DFT results

According to ωB97X-D3(BJ), the transition state of the gas-phase ligand exchange Pt(MeCp)(CH3)3 + TiCl4 → Pt(MeCp)(CH3)2Cl + Ti(CH3)Cl3 (singlet path) has a length of the forming Ti–C bond of 2.13 Å and a Mayer bond order between the bond-forming Ti and C atoms of 1.01.

At the ωB97X-D3(BJ) level, the protonolysis channel of the gas-phase Ti(CH3)Cl3 + (CH3)2NNH2 reaction leading to Ti(CH3N(CH3)NH)Cl3 + CH4 shows a bond length r(Ti–C) (reactant 1, reacting bond) of 2.01 Å, a Ti-C Mayer BO (reacting bond, reactant 1) of 1.20, an atomic charge of Ti in the first reactant from Hirshfeld population analysis of 0.45 e, a H–N bond length (reacting bond, second reactant) of 1.01 Å and a H-N Mayer BO (reacting bond, reactant 2) of 0.99.